First-principles data

Crystal	Symmetry	Method	Result
orthorhombic VMoNiIr	Pmmm	r2SCAN	3d-projected electron count per V site in the occupied bands 3.9; V 3d-band center vs. E_F (occupied states) -2.10 eV; 4d-projected electron count per Mo site in the occupied bands 5.3; Mo 4d-band center vs. E_F (occupied states) -2.92 eV; 3d-projected electron count per Ni site in the occupied bands 8.7; Ni 3d-band center vs. E_F (occupied states) -2.25 eV
orthorhombic Sr3In8Sn3	Immm	r2SCAN	5p-projected electron count per Sn site in the occupied bands 2.6; Sn 5p-band center vs. E_F (occupied states) -2.92 eV
triclinic C20H30MnN16O4S2	P-1	r²SCAN+rVV10	2p-projected electron count per N site in the occupied bands 3.0; DOS-weighted average of E − E_VBM over occupied N 2p states -5.60 eV; 1s-projected electron count per H site in the occupied bands 0.7; DOS-weighted average of E − E_VBM over occupied H 1s states -6.99 eV; 3p-projected electron count per S site in the occupied bands 4.3; DOS-weighted average of E − E_VBM over occupied S 3p states -2.79 eV
monoclinic Au3In2Bi2	C2/m	r²SCAN+rVV10	5d-projected electron count per Au site in the occupied bands 9.6; Au 5d-band center vs. E_F (occupied states) -4.92 eV; 5s-projected electron count per In site in the occupied bands 1.5; In 5s-band center vs. E_F (occupied states) -4.96 eV; 5p-projected electron count per In site in the occupied bands 1.9; In 5p-band center vs. E_F (occupied states) -3.70 eV
tetragonal Zn2SnS4	I-42m	r2SCAN	3d-projected electron count per Zn site in the occupied bands 10; DOS-weighted average of E − E_VBM over occupied Zn 3d states -6.03 eV; 5s-projected electron count per Sn site in the occupied bands 1.2; DOS-weighted average of E − E_VBM over occupied Sn 5s states -8.32 eV; 5p-projected electron count per Sn site in the occupied bands 2.0; 3p-projected electron count per S site in the occupied bands 4.9
monoclinic YNiTe2	P2/m	r²SCAN+rVV10	4d-projected electron count per Y site in the occupied bands 2.1; 3d-projected electron count per Ni site in the occupied bands 8.9; Ni 3d-band center vs. E_F (occupied states) -1.59 eV; 5s-projected electron count per Te site in the occupied bands 1.7; Te 5s-band center vs. E_F (occupied states) -11.55 eV; 5p-projected electron count per Te site in the occupied bands 4.5
LiSiS2	P2/m	r2SCAN	3p-projected electron count per Si site in the occupied bands 2.3; 3p-projected electron count per S site in the occupied bands 4.8; DOS-weighted average of E − E_VBM over occupied S 3p states -2.71 eV
rhombohedral Sc4Pd3Ga	R-3m	r2SCAN	4p-projected electron count per Ga site in the occupied bands 2.8; Ga 4p-band center vs. E_F (occupied states) -2.31 eV
monoclinic Sr3Ga4Al7	C2/m	r2SCAN	4s-projected electron count per Ga site in the occupied bands 1.2; Ga 4s-band center vs. E_F (occupied states) -6.59 eV; 4p-projected electron count per Ga site in the occupied bands 2.5; Ga 4p-band center vs. E_F (occupied states) -2.93 eV; 3p-projected electron count per Al site in the occupied bands 2.2; Al 3p-band center vs. E_F (occupied states) -3.30 eV
orthorhombic Mn4GaC2	Cmcm	r2SCAN	3d-projected electron count per Mn site in the occupied bands 5.6; Mn 3d-band center vs. E_F (occupied states) -2.74 eV; 4s-projected electron count per Ga site in the occupied bands 1.3; Ga 4s-band center vs. E_F (occupied states) -7.40 eV; 4p-projected electron count per Ga site in the occupied bands 2.6; Ga 4p-band center vs. E_F (occupied states) -3.41 eV
orthorhombic Ta6Nb5Sb	Immm	r2SCAN	5p-projected electron count per Sb site in the occupied bands 3.4; Sb 5p-band center vs. E_F (occupied states) -4.46 eV
monoclinic K2TiSi6O15	P21	r2SCAN	3p-projected electron count per K site in the occupied bands 6.0; DOS-weighted average of E − E_VBM over occupied K 3p states -11.19 eV; 3d-projected electron count per Ti site in the occupied bands 1.9; DOS-weighted average of E − E_VBM over occupied Ti 3d states -3.08 eV; 3p-projected electron count per Si site in the occupied bands 0.9; DOS-weighted average of E − E_VBM over occupied Si 3p states -4.74 eV
orthorhombic YMnInSe3	Cmcm	r²SCAN+rVV10	4d-projected electron count per Y site in the occupied bands 1.9; 3d-projected electron count per Mn site in the occupied bands 5.3; DOS-weighted average of E − E_VBM over occupied Mn 3d states -3.01 eV; 5s-projected electron count per In site in the occupied bands 1.9; DOS-weighted average of E − E_VBM over occupied In 5s states -3.06 eV; 5p-projected electron count per In site in the occupied bands 0.9
orthorhombic TaRuP	Pnma	r2SCAN	5d-projected electron count per Ta site in the occupied bands 4.1; Ta 5d-band center vs. E_F (occupied states) -3.37 eV; 4d-projected electron count per Ru site in the occupied bands 7.3; Ru 4d-band center vs. E_F (occupied states) -3.33 eV; 3p-projected electron count per P site in the occupied bands 3.5; P 3p-band center vs. E_F (occupied states) -5.93 eV
hexagonal Ti6RhBi2	P-62m	r2SCAN	6p-projected electron count per Bi site in the occupied bands 3.8; Bi 6p-band center vs. E_F (occupied states) -3.81 eV
monoclinic ScP3O9	Cc	r2SCAN	3d-projected electron count per Sc site in the occupied bands 1.1; DOS-weighted average of E − E_VBM over occupied Sc 3d states -3.31 eV; 3p-projected electron count per P site in the occupied bands 1.1; DOS-weighted average of E − E_VBM over occupied P 3p states -5.67 eV; 2p-projected electron count per O site in the occupied bands 5.0; DOS-weighted average of E − E_VBM over occupied O 2p states -2.77 eV
tetragonal Y2CuGa12	P4/nbm	r2SCAN	4p-projected electron count per Ga site in the occupied bands 2.1; Ga 4p-band center vs. E_F (occupied states) -4.02 eV
CoMnBr4	C2/m	r²SCAN+U+rVV10	3d-projected electron count per Co site in the occupied bands 7.3; DOS-weighted average of E − E_VBM over occupied Co 3d states -3.76 eV; 3d-projected electron count per Mn site in the occupied bands 5.2; DOS-weighted average of E − E_VBM over occupied Mn 3d states -3.21 eV; 4p-projected electron count per Br site in the occupied bands 5.5; DOS-weighted average of E − E_VBM over occupied Br 4p states -2.31 eV
cubic AuZnIn	F-43m	r2SCAN	5d-projected electron count per Au site in the occupied bands 9.6; Au 5d-band center vs. E_F (occupied states) -5.26 eV; 3d-projected electron count per Zn site in the occupied bands 10; Zn 3d-band center vs. E_F (occupied states) -7.46 eV; 5s-projected electron count per In site in the occupied bands 1.5; In 5s-band center vs. E_F (occupied states) -5.54 eV
tetragonal BaRuSi	P4/nmm	r2SCAN	5p-projected electron count per Ba site in the occupied bands 6.0; Ba 5p-band center vs. E_F (occupied states) -14.08 eV; 4d-projected electron count per Ru site in the occupied bands 7.7; Ru 4d-band center vs. E_F (occupied states) -2.39 eV; 3p-projected electron count per Si site in the occupied bands 3.0; Si 3p-band center vs. E_F (occupied states) -2.95 eV
monoclinic C18H9Cl2F3N4O	P21	r²SCAN+rVV10	2p-projected electron count per C site in the occupied bands 2.6; DOS-weighted average of E − E_VBM over occupied C 2p states -5.23 eV; 1s-projected electron count per H site in the occupied bands 0.7; DOS-weighted average of E − E_VBM over occupied H 1s states -6.14 eV; 2p-projected electron count per O site in the occupied bands 4.6; DOS-weighted average of E − E_VBM over occupied O 2p states -4.81 eV
La2Ag4Ga3Al	P-4m2	r2SCAN	5d-projected electron count per La site in the occupied bands 2.1; La 5d-band center vs. E_F (occupied states) -2.02 eV; 4f-projected electron count per La site in the occupied bands 0.1; La 4f-band center vs. E_F (occupied states) -1.56 eV; 4d-projected electron count per Ag site in the occupied bands 9.7; Ag 4d-band center vs. E_F (occupied states) -5.29 eV
rhombohedral ThOI	R-3m	r²SCAN+rVV10	6d-projected electron count per Th site in the occupied bands 1.8; DOS-weighted average of E − E_VBM over occupied Th 6d states -4.47 eV; 5f-projected electron count per Th site in the occupied bands 0.7; DOS-weighted average of E − E_VBM over occupied Th 5f states -3.05 eV; 2p-projected electron count per O site in the occupied bands 4.6; DOS-weighted average of E − E_VBM over occupied O 2p states -6.14 eV
tetragonal FeCo3	I4/mmm	r2SCAN	3d-projected electron count per Fe site in the occupied bands 6.7; Fe 3d-band center vs. E_F (occupied states) -2.98 eV; 3d-projected electron count per Co site in the occupied bands 7.8; Co 3d-band center vs. E_F (occupied states) -2.75 eV